First-principles data

| Crystal | Symmetry | System | Functional | Computed band gap [eV] | expt. |
|---|---|---|---|---|---|
| Fe2Pd6Ag | - | thin (001)-oriented layer, thickness: approx. 8 Å, indexing: ordered cell, substitution: Mn for outermost Fe | HSE | 0.00 | - |
| YIrSn | #62 | (001) surface plane, slab thickness = 8.0 Å | HSE12s | 0.00 | - |
| NaLiZnO2 | #12 | (100) surface plane, slab thickness = 15.8 Å | r²SCAN | 2.28 | - |
| GdInS2 | R-3m | - | GGA-PBEsol | 0.33 | - |
| YAgS2 | #10 | - | HISS | 3.49 | - |
| RhNi5Cu6 | #10 | (001) surface plane, slab thickness = 12.3 Å | r²SCAN | 0.00 | - |
| barium metatitanate | #15 | (001) surface plane, slab thickness = 8.9 Å | HSE | 5.17 | BaTiO3 (perovskite): band gap 3.2 eV (approximate, undoped) |
| CaZr4Zn5 | P4/mmm | (101) surface, 9.9 Å film | HSEsol | 0.00 | - |
| BeCd3Se4 | #215 | - | HSE | 2.12 | - |
| Al2SnSi3O11 | #1 | - | HSE06+D3(BJ) | 4.20 | - |
| InAl2P2Sb | #156 | (11-20) surface plane, slab thickness = 4.1 Å | r²SCAN+SOC | 2.09 | - |
| HfRuSi | #62 | (010) surface plane, slab thickness = 8.1 Å | HSEsol | 0.00 | - |